Simulation summary

Calculations on Al2InP3 in P6322 with WC (remark: doubtful: it includes the strain energy of another functional's geometry) yield an AlP–InP mixing energy (P63/mmc endmembers as reference) of 78.36 meV atom⁻¹.